Simulation summary

[r2SCAN+rVV10] K2LaAcS4 (space group P2/m): electron occupation of the 5f subshell per actinium atom = 0.5, VBM-referenced center of mass of the occupied Ac 5f partial DOS = -1.62 eV, electron occupation of the 3p subshell per sulfur atom = 4.9, VBM-referenced center of mass of the occupied S 3p partial DOS = -0.86 eV
[DFT-r2SCAN] monoclinic Ba3InGa2O8 (space group #12): electron occupation of the 4s subshell per gallium atom = 0.5, VBM-referenced center of mass of the occupied Ga 4s partial DOS = -5.01 eV, electron occupation of the 4p subshell per gallium atom = 0.9, VBM-referenced center of mass of the occupied Ga 4p partial DOS = -2.77 eV, electron occupation of the 2p subshell per oxygen atom = 5.1, VBM-referenced center of mass of the occupied O 2p partial DOS = -1.44 eV
[r2SCAN+rVV10] monoclinic La4Sb2PN2 (space group #12): electron occupation of the 5d subshell per lanthanum atom = 1.8, lanthanum 5d band centre (filled states only, Fermi level at zero) = -2.35 eV, electron occupation of the 4f subshell per lanthanum atom = 0.2, lanthanum 4f band centre (filled states only, Fermi level at zero) = -1.36 eV, electron occupation of the 5s subshell per antimony atom = 1.7, antimony 5s band centre (filled states only, Fermi level at zero) = -8.63 eV
[DFT-r2SCAN] triclinic V2Pd13 (space group #2): electron occupation of the 3d subshell per vanadium atom = 3.6, vanadium 3d band centre (filled states only, Fermi level at zero) = -2.15 eV, electron occupation of the 4d subshell per palladium atom = 9.3, palladium 4d band centre (filled states only, Fermi level at zero) = -2.82 eV
[DFT-r2SCAN] rhombohedral BaCaAg17 (space group #160): electron occupation of the 5p subshell per barium atom = 6.0, barium 5p band centre (filled states only, Fermi level at zero) = -13.98 eV, electron occupation of the 4d subshell per silver atom = 9.9, silver 4d band centre (filled states only, Fermi level at zero) = -4.84 eV
[r2SCAN+rVV10] rhombohedral Ca2PtAl (space group #160): electron occupation of the 5d subshell per platinum atom = 9.3, platinum 5d band centre (filled states only, Fermi level at zero) = -3.65 eV, electron occupation of the 3p subshell per aluminum atom = 2.7, aluminum 3p band centre (filled states only, Fermi level at zero) = -2.60 eV
[DFT-r2SCAN] orthorhombic Y3CuSn2 (space group #62): electron occupation of the 4d subshell per yttrium atom = 2.0, yttrium 4d band centre (filled states only, Fermi level at zero) = -1.78 eV, electron occupation of the 3d subshell per copper atom = 9.7, copper 3d band centre (filled states only, Fermi level at zero) = -3.32 eV, electron occupation of the 5s subshell per tin atom = 1.4, tin 5s band centre (filled states only, Fermi level at zero) = -7.64 eV
[DFT-r2SCAN] orthorhombic Ta14WSn (space group #65): electron occupation of the 5p subshell per tin atom = 3.0, tin 5p band centre (filled states only, Fermi level at zero) = -3.74 eV